{"formula": "the reaction CH3CHO* → CH3CO* + H* on W(110)", "xc": "rev-vdW-DF2", "breaking C-H bond distance at the TS [Å]": 1.57, "magnitude of the imaginary frequency at the transition state in the rigid-slab approximation [cm-1]": 891, "net charge on the adsorbate at the saddle point (Bader partitioning) [e]": -1.16, "zero-point vibrational energy correction to the forward reaction barrier [eV]": -0.12}
{"formula": "HfZrO4", "sg": "Pc", "case": "vacancy of O next to a vacancy of Zr, an ordered alloy, in its lowest form at each charge", "xc": "DFT-HSE06", "remark": "the supercell may bias an open shell's anisotropy; not checked against measurements", "sensitivity of the defect formation energy to biaxial tensile strain in the (001) plane, charge state -3, electron chemical potential at the VBM [meV/%]": -48, "slope of defect formation energy vs. tensile strain, uniaxial stress along [100], charge -3, Fermi level at the valence band edge [meV/%]": 49}